Task: estimate the DFT (r2SCAN) result for the recoil ejection of Cu from the surface of pristine Cu(111) after an uptake of 6.1 H atoms nm⁻² (Cu given momentum along the outward surface normal, 9 Cu-Cu and 2 Cu-H bonds to the rest of the surface, Δz = 0.94 Å below the highest atom, 0.66 nm² cell, 0 K) (remark: this method missed its lab check on differences between elements' cohesive energies).
Answer: frozen-atom removal energy (to take neutral Cu far away with every atom frozen) 5.05 eV

Task: estimate the harmonic transition-state theory on optB88-vdW//rev-vdW-DF2 result for the reaction Ru(CH2CHCHCH2)(PhEt)* → Ru(CH2CHCCH2)(PhEt)* + H* on Ru(10-15) precovered with 1.2 PhEt per nm² (1.69 nm² cell, PhEt: ethylbenzene) (remark: the same calculation in rev-vdW-DF2 missed its lab check on clean surfaces' barriers; may be too fast, as any rise to the separated fragments isn't counted).
Answer: log10 of the reaction probability per collision from the gas (300 °C, if the layer doesn't block it) 0.0

Q: What does ωB97M-V//ωB97X-D3(BJ) give for the gas-phase dissociation Cu(nacnac)(N2)⁺ → Cu(nacnac)⁺ + N2 (nacnac: N,N'-dimethyl-2,4-pentanediiminato) (remark: not checked against measurements)?
A: The dissociation energy at 0 K is 0.62 eV.

Q: What does DFT (r2SCAN) give for interstitial H in amorphous SnO2 (charge -1, with H bonded to Sn at 1.75 Å, Sn at 1.93 Å, and 2.26 Å from the nearest O) (remark: a learned potential made the glass; this method's wavenumbers just missed their lab check)?
A: The highest harmonic wavenumber of H is 1891 cm-1 and the Bader charge of H is -0.43 e.